According to DFT (PBEsol), the (110) surface of Ti3MnPd4 (P4/mmm) (10.9 Å film) has a vacuum work function of 4.47 eV.

At the HISS level, CaNiSi2(11-20) (P63/mmc) (film thickness 5.8 Å) shows a vacuum work function of 3.88 eV.